Simulation summary

amorphous InGaZnO4 of low density (4.75 g/cm³), In atom (neighbours O at 2.07, 2.11, 2.11, 2.18 and 2.27 Å; nearest metal Zn at 3.28 Å; 3.51 Å from the defect) at an O vacancy holding one H (charge 0; as H on metal; the missing O was bonded to 1 In and 3 Zn; nearest metals Zn at 1.8 Å, Zn at 1.9 Å, In at 2.1 Å, Zn at 2.3 Å and Zn at 3.4 Å) | LAK on r²SCAN geometries (remark: a learned potential made the glass; this form is never the stable one in HSE06) | spin-up minus spin-down s-electron count in the atomic PAW sphere 0.001 electrons | p-projected spin density integrated over the atomic PAW sphere 0.000 electrons | d-orbital spin population in the atom's PAW sphere 0.000 electrons
a-InGaZnO (In:Ga:Zn = 2:1:3), O atom (neighbours Ga at 1.89 Å (which has 5 O), Zn at 2.01 Å (4 O), In at 2.20 Å (5 O), In at 2.21 Å (5 O); 2.87 Å from the defect) at an O vacancy with one H 2.9 Å away (charge 0; as H on metal; the missing O was bonded to 3 In; the metals nearest to the vacant site are In at 2.1 Å, In at 2.5 Å, In at 2.6 Å, Ga at 2.7 Å and Ga at 3.1 Å) | LAK on r²SCAN geometries (remark: a learned potential made the glass; the structure isn't a minimum in HSE06; it may ionize in a larger cell; this form is never the stable one in HSE06) | spin-up minus spin-down s-electron count in the atomic PAW sphere 0.007 electrons | p-projected spin density integrated over the atomic PAW sphere 0.058 electrons
a-InGaZnO (In:Ga:Zn = 3:2:1), O atom (neighbours Ga at 1.85 Å (which has 3 O), In at 2.04 Å (6 O), In at 2.28 Å (6 O); 3.04 Å from the defect) at an O vacancy holding one H (charge 0; as H on metal; the missing O was bonded to 2 In, 1 Ga and 1 Zn; nearest metals Zn at 1.9 Å, Ga at 2.0 Å, In at 2.5 Å, In at 3.0 Å and In at 3.6 Å) | HSE06 on r²SCAN geometries (remark: a learned potential made the glass; it may ionize in a larger cell; this form is never the stable one in HSE06) | spin-up minus spin-down s-electron count in the atomic PAW sphere 0.008 electrons | p-projected spin density integrated over the atomic PAW sphere 0.034 electrons
amorphous Ga-Zn oxide (Ga:Zn = 2:1), Zn atom (neighbours O at 1.97, 1.97, 2.10 and 2.10 Å; nearest metal Ga at 2.84 Å; 3.76 Å from the defect) at an O vacancy holding one H (charge 0; as H on metal; the missing O was bonded to 2 Ga and 1 Zn; nearest metals Zn at 1.7 Å, Ga at 1.8 Å, Ga at 2.2 Å, Zn at 3.8 Å and Zn at 3.8 Å) | r2SCAN (remark: a learned potential made the glass; the structure isn't a minimum in HSE06; it may ionize in a larger cell; this form is never the stable one in HSE06) | spin-up minus spin-down s-electron count in the atomic PAW sphere 0.006 electrons | p-projected spin density integrated over the atomic PAW sphere 0.001 electrons | d-orbital spin population in the atom's PAW sphere 0.003 electrons
a-InGaZnO (In:Ga:Zn = 1:1:4), Zn atom (neighbours O at 1.93, 1.93 and 2.08 Å; nearest metal Zn at 2.64 Å; 1.68 Å from the defect) with the most spin in its sphere at an O vacancy with one H 2.3 Å away (charge 0; as H on metal; the missing O was bonded to 1 In and 3 Zn; the metals nearest to the vacant site are Zn at 1.7 Å, Zn at 1.8 Å, Zn at 1.8 Å, In at 2.3 Å and Ga at 3.6 Å) | LAK on r²SCAN geometries (remark: a learned potential made the glass; it may ionize in a larger cell; this form is never the stable one in HSE06) | spin-up minus spin-down s-electron count in the atomic PAW sphere 0.049 electrons | p-projected spin density integrated over the atomic PAW sphere 0.065 electrons | d-orbital spin population in the atom's PAW sphere 0.011 electrons
indium gallium oxide (amorphous, 1 In per 5 Ga), Ga atom (neighbours O at 1.85, 1.87, 1.88 and 1.88 Å; nearest metal Ga at 2.98 Å; 5.17 Å from the defect) at an O vacancy with one H 2.8 Å away (charge 0; as H on metal; the missing O was bonded to 1 In and 2 Ga; the metals nearest to the vacant site are Ga at 2.1 Å, In at 2.2 Å, Ga at 2.6 Å, In at 2.8 Å and Ga at 3.2 Å) | r2SCAN (remark: a learned potential made the glass; this form is never the stable one in HSE06) | spin-up minus spin-down s-electron count in the atomic PAW sphere 0.003 electrons | p-projected spin density integrated over the atomic PAW sphere 0.002 electrons | d-orbital spin population in the atom's PAW sphere 0.001 electrons
a-InGaZnO (In:Ga:Zn = 3:1:1), Zn atom (neighbours O at 1.93, 2.06, 2.07 and 2.08 Å; nearest metal In at 3.06 Å; 3.12 Å from the defect) at an O vacancy holding one H (charge 0; as H on metal; the missing O was bonded to 2 In and 2 Zn; nearest metals Zn at 1.9 Å, In at 2.3 Å, In at 2.3 Å, Zn at 2.5 Å and Zn at 3.1 Å) | HSE06 on r²SCAN geometries (remark: a learned potential made the glass; it may ionize in a larger cell; this form is never the stable one in HSE06) | spin-up minus spin-down s-electron count in the atomic PAW sphere 0.019 electrons | p-projected spin density integrated over the atomic PAW sphere 0.013 electrons | d-orbital spin population in the atom's PAW sphere 0.007 electrons
amorphous In-Ga-Zn oxide (In:Ga:Zn = 1:1:2), In atom (neighbours O at 2.07, 2.12, 2.17, 2.20, 2.45 and 2.48 Å; nearest metal Ga at 3.09 Å; 4.79 Å from the defect) at an O vacancy holding one H (charge 0; as H on metal; the missing O was bonded to 2 In and 2 Zn; nearest metals In at 2.0 Å, Zn at 2.1 Å, In at 2.2 Å, Zn at 2.2 Å and Zn at 3.5 Å) | LAK on r²SCAN geometries (remark: a learned potential made the glass; this form is never the stable one in HSE06) | spin-up minus spin-down s-electron count in the atomic PAW sphere 0.002 electrons | p-projected spin density integrated over the atomic PAW sphere 0.001 electrons | d-orbital spin population in the atom's PAW sphere 0.000 electrons
gallium zinc oxide (amorphous, 5 Ga per 1 Zn), O atom (neighbours Ga at 1.83 Å (which has 4 O), Ga at 1.85 Å (3 O), Ga at 1.90 Å (5 O); 3.36 Å from the defect) at an O vacancy holding one H (charge 0; as H on metal; the missing O was bonded to 3 Ga; nearest metals Ga at 1.6 Å, Ga at 1.7 Å, Ga at 2.3 Å, Ga at 3.3 Å and Ga at 3.4 Å) | r2SCAN (remark: a learned potential made the glass; this form is never the stable one in HSE06) | spin-up minus spin-down s-electron count in the atomic PAW sphere 0.007 electrons | p-projected spin density integrated over the atomic PAW sphere 0.052 electrons
amorphous In-Zn oxide (In:Zn = 2:1), In atom (neighbours O at 2.06, 2.06, 2.19 and 2.20 Å; nearest metal Zn at 2.73 Å; 1.78 Å from the defect) with the most spin in its sphere at an O vacancy with one H 2.6 Å away (charge 0; as H on metal; the missing O was bonded to 3 In and 1 Zn; the metals nearest to the vacant site are In at 1.8 Å, Zn at 1.9 Å, In at 2.2 Å, In at 2.7 Å and In at 3.4 Å) | HSE06 on r²SCAN geometries (remark: a learned potential made the glass; the structure isn't a minimum in HSE06; it may ionize in a larger cell; this form is never the stable one in HSE06) | spin-up minus spin-down s-electron count in the atomic PAW sphere 0.074 electrons | p-projected spin density integrated over the atomic PAW sphere 0.086 electrons | d-orbital spin population in the atom's PAW sphere 0.015 electrons
amorphous In-Ga-Zn oxide (In:Ga:Zn = 2:3:1), In atom (neighbours O at 2.08, 2.14, 2.16, 2.21, 2.41 and 2.43 Å; nearest metal Ga at 3.08 Å; 5.07 Å from the defect) at an O vacancy with one H 3.4 Å away (charge 0; as H on metal; the missing O was bonded to 2 In and 2 Ga; the metals nearest to the vacant site are In at 2.2 Å, In at 2.3 Å, Zn at 2.4 Å, In at 2.7 Å and Ga at 3.2 Å) | HSE06 on r²SCAN geometries (remark: a learned potential made the glass; this form is never the stable one in HSE06) | spin-up minus spin-down s-electron count in the atomic PAW sphere 0.003 electrons | p-projected spin density integrated over the atomic PAW sphere 0.001 electrons | d-orbital spin population in the atom's PAW sphere 0.000 electrons
a-InGaZnO (In:Ga:Zn = 5:1:6), O atom (neighbours Zn at 2.00 Å (which has 4 O), In at 2.11 Å (5 O), In at 2.17 Å (5 O), In at 2.26 Å (4 O); 2.55 Å from the defect) at an O vacancy with one H 2.4 Å away (charge 0; as H on metal; the missing O was bonded to 2 In and 2 Zn; the metals nearest to the vacant site are In at 1.8 Å, In at 2.0 Å, In at 2.5 Å, Zn at 2.5 Å and Zn at 2.8 Å) | LAK on r²SCAN geometries (remark: a learned potential made the glass; it may ionize in a larger cell; this form is never the stable one in HSE06) | spin-up minus spin-down s-electron count in the atomic PAW sphere 0.005 electrons | p-projected spin density integrated over the atomic PAW sphere 0.046 electrons